Calculated properties

crystal  space group  functional  net spin moment [μB per atom]
FeTiSbO6  P-31c  r2SCAN+U  0.00
Y2Co2In  C2/c  r²SCAN  0.00
LaYb3S6  P21/m  r2SCAN+rVV10  0.00
Ba2AmRuO6  Fm-3m  r²SCAN  0.30